Computed values

[RPBE on r2SCAN geometries] Sb_Ti in a-TiSi, mean over sites (remark: not checked against measurements; a learned potential made the glass; some hops differ from the host atom's; only 2 sites gave a value; sites were chosen for an easy hop of the host's atom): activation energy of the vacancy hop relative to Ti's own (barrier difference less binding) = -0.37 eV